Computed values

## Hf-Zn compound Hf3Zn11 (Immm, orthorhombic)
r²SCAN results
Hf 5d orbital occupancy per atom: 3.8
barycentre of the filled part of the Hf 5d band referenced to the Fermi energy: -2.10 eV
Zn 3d orbital occupancy per atom: 9.9
barycentre of the filled part of the Zn 3d band referenced to the Fermi energy: -7.60 eV

## RbSnSbTe3 (P21/m, monoclinic)
r²SCAN+rVV10 results
Rb 4p orbital occupancy per atom: 6.0
VBM-referenced center of mass of the occupied Rb 4p partial DOS: -11.94 eV
Sn 5s orbital occupancy per atom: 1.7
VBM-referenced center of mass of the occupied Sn 5s partial DOS: -6.62 eV
Sn 5p orbital occupancy per atom: 2.2
Sb 5s orbital occupancy per atom: 2.0

## VAsO4 (P21/c)
r²SCAN results
V 3d orbital occupancy per atom: 3.1
VBM-referenced center of mass of the occupied V 3d partial DOS: -2.48 eV
As 4s orbital occupancy per atom: 0.5
VBM-referenced center of mass of the occupied As 4s partial DOS: -10.87 eV
As 4p orbital occupancy per atom: 1.2
VBM-referenced center of mass of the occupied As 4p partial DOS: -7.17 eV

## Eu(OH)Br (C2/m, monoclinic)
r²SCAN results
Eu 5d orbital occupancy per atom: 0.9
VBM-referenced center of mass of the occupied Eu 5d partial DOS: -5.79 eV
Eu 4f orbital occupancy per atom: 7.0
VBM-referenced center of mass of the occupied Eu 4f partial DOS: -0.14 eV
O 2p orbital occupancy per atom: 4.9
VBM-referenced center of mass of the occupied O 2p partial DOS: -6.30 eV

## potassium mercury protactinium chloride KHgPaCl6 (P-31c, trigonal)
r²SCAN+rVV10 results
K 3p orbital occupancy per atom: 6.0
VBM-referenced center of mass of the occupied K 3p partial DOS: -13.35 eV
Hg 5d orbital occupancy per atom: 10
VBM-referenced center of mass of the occupied Hg 5d partial DOS: -4.11 eV
Pa 6d orbital occupancy per atom: 2.5
Pa 5f orbital occupancy per atom: 1.6

## SrRuGa3 (C2/m)
r²SCAN results
Ru 4d orbital occupancy per atom: 7.5
barycentre of the filled part of the Ru 4d band referenced to the Fermi energy: -2.56 eV
Ga 4s orbital occupancy per atom: 1.2
barycentre of the filled part of the Ga 4s band referenced to the Fermi energy: -6.63 eV
Ga 4p orbital occupancy per atom: 2.2
barycentre of the filled part of the Ga 4p band referenced to the Fermi energy: -3.06 eV

## barium calcium palladium oxide BaCa2PdO5 (Immm, orthorhombic)
r²SCAN results
Ba 5p orbital occupancy per atom: 5.9
barycentre of the filled part of the Ba 5p band referenced to the Fermi energy: -11.23 eV
Pd 4d orbital occupancy per atom: 7.8
barycentre of the filled part of the Pd 4d band referenced to the Fermi energy: -3.99 eV
O 2p orbital occupancy per atom: 5.2
barycentre of the filled part of the O 2p band referenced to the Fermi energy: -2.14 eV

## MgHg3Cl8 (R-3m)
r²SCAN+rVV10 results
Hg 5d orbital occupancy per atom: 10
VBM-referenced center of mass of the occupied Hg 5d partial DOS: -5.18 eV
Cl 3p orbital occupancy per atom: 5.6
VBM-referenced center of mass of the occupied Cl 3p partial DOS: -1.80 eV